Q: What does DFT (r2SCAN) give for Ca2TaN3 [Cmc21]?
A: The average Bader volume of Ca is 12.5 Å3, the average Bader volume of Ta is 11.3 Å3 and the average Bader volume of N is 16.4 Å3.